- GaAl7Sb8 in Cm, neutral Sb vacancy (site 4 of 8), 32-atom cell, from the pure elements: r²SCAN E$_{form}$ 3.60 eV
- tetragonal Zr$_{4}$IrPt in P4/mcc, neutral Pt interstitial ($\mathrm{Pt_{i}}$), 24-site supercell, all Δμ = 0 relative to the elemental phases: r2SCAN+SOC (remark: doubtful: it includes the strain energy of another functional's geometry) E$_{form}$ 0.44 eV
- orthorhombic Y$_{3}$GeC in Cmcm, neutral vacant Ge site ($\mathrm{Va_{Ge}}$), 30-site supercell, all Δμ = 0 relative to the elemental phases: HSE (remark: doubtful: it includes the strain energy of another functional's geometry) E$_{form}$ 2.71 eV
- rhombohedral Sc$_{4}$Pt$_{2}$PdAg in R$\bar{3}$m, neutral Sc-on-Ag antisite ($\mathrm{Sc_{Ag}}$), 32-site supercell, all Δμ = 0 relative to the elemental phases: r²SCAN E$_{form}$ 1.23 eV
- monoclinic Nb$_{4}$WSe$_{10}$ in Cm, neutral vacant Se site ($\mathrm{Va_{Se}}$) (site 6 of 10), 45-site supercell, all Δμ = 0 relative to the elemental phases: rVV10 (remark: doubtful: it relaxed to a cell whose proportions differ from the given one's by over 8%) E$_{form}$ 2.25 eV
- orthorhombic Ta$_{5}$Mo$_{3}$ in Pmm2, neutral Ta-on-Mo antisite ($\mathrm{Ta_{Mo}}$) (next to 4 Mo and 4 Ta), 32-atom host supercell, Mo-rich regime: MS-PBEl (remark: doubtful: it includes the strain energy of another functional's geometry) E$_{form}$ 0.33 eV
- tetragonal HgCr$_{2}$O$_{4}$ (mercury chromite) in I4$_{1}$/amd, neutral H in an interstitial position ($\mathrm{H_{i}}$), 28-site supercell, all Δμ = 0 relative to the elemental phases: LDA (remark: doubtful: it includes the strain energy of another functional's geometry) E$_{form}$ 0.59 eV
- orthorhombic La$_{2}$Pt$_{3}$IrSn$_{4}$ in C222, neutral vacant Sn site ($\mathrm{Va_{Sn}}$) (site 1 of 3), 30-site supercell, all Δμ = 0 relative to the elemental phases: HSE (remark: doubtful: it includes the strain energy of another functional's geometry) E$_{form}$ 2.21 eV
- orthorhombic Cd$_{4}$S$_{2}$SeTe in Amm2, neutral Cd-on-Te antisite ($\mathrm{Cd_{Te}}$), 32-site supercell, all Δμ = 0 relative to the elemental phases: r²SCAN E$_{form}$ 3.03 eV
- monoclinic Sc$_{4}$In$_{2}$AlN$_{7}$ in C2/m, neutral Sc-on-In antisite ($\mathrm{Sc_{In}}$), 42-site supercell, all Δμ = 0 relative to the elemental phases: GGA-PBEsol E$_{form}$ -4.63 eV
- HfTa3C2 in P63/mmc, neutral Hf vacancy, 48-atom cell, from the pure elements: PET-OMAD-S (machine-learned potential) E$_{form}$ 2.83 eV
- rhombohedral Nb$_{5}$C$_{4}$N in R$\bar{3}$m, neutral N-on-C antisite ($\mathrm{N_{C}}$) (site 2 of 2), 40-site supercell, all Δμ = 0 relative to the elemental phases: r²SCAN E$_{form}$ -1.06 eV